{"formula": "BaAu2P4", "sg": "Fddd", "case": "+2% biaxial strain parallel to (010)", "xc": "DFT-PBEsol", "E(ε) − E(0) [meV/atom]": 2.798, "average in-plane stress (tensile positive) [GPa]": 1.008}
{"formula": "V3WSi2C2", "sg": "P3m1", "xc": "DFT-r2SCAN", "formation energy [eV per atom]": -0.45}
{"formula": "Mn4Ni4BiSb3", "sg": "P-43m", "xc": "PET-OMat-S (machine-learned potential)", "lowest optical phonon frequency at Γ (imaginary shown as negative) [1/cm]": 87.07}
{"formula": "Ti4NbS5Se5", "sg": "P3m1", "xc": "DFT-HSE06", "electronic density of states near the Fermi level (within about 0.4 eV) [states/eV per atom]": 0.254}
{"formula": "SnCSi6", "sg": "Cm", "xc": "DFT-PBEsol", "electronic density of states near the Fermi level (within about 0.4 eV) [states/eV per atom]": 0.185, "largest normal-mode wavenumber at the simulation cell's Brillouin-zone center [1/cm]": 715.1}
{"formula": "In2AlN3", "sg": "P3m1", "case": "under uniaxial strain of -0.5% in the [0001] direction", "xc": "DFT-PBEsol", "average volume per atom [Å³ per atom]": 13.7}
{"formula": "NaNb3O8 (sodium triniobate)", "sg": "C2/c", "xc": "DFT-r2SCAN", "mean bond length at the Na site for 6-fold coordination [Å]": 2.375}
{"formula": "Lu2Hf2O7 (lutetium hafnate)", "sg": "C2/m", "case": "cell parameters taken from La2Hf2O7", "xc": "HSE06+BSE", "real part of the complex refractive index at 589 nm with excitonic effects": 1.968}
{"formula": "Pt2AuZn3", "sg": "P4/mmm", "case": "at a pressure of 3 GPa", "xc": "DFT-HSE06", "lowest optical phonon frequency at Γ (imaginary shown as negative) [1/cm]": 47.81}
{"formula": "Ta2V3", "sg": "Fmmm", "case": "at a pressure of 8 GPa", "xc": "rev-vdW-DF2", "electronic density of states near the Fermi level (within about 0.2 eV) [states/eV per atom]": 1.322}
{"formula": "Si3Ge7", "sg": "R3m", "xc": "GAM", "theoretical E_gap [eV]": 0.34}
{"formula": "Pt4S3Se5", "sg": "P3m1", "xc": "rVV10", "C33 [GPa]": 37.87, "C44 [GPa]": 27.95, "Poisson's ratio ν_H in the Hill approximation": 0.246}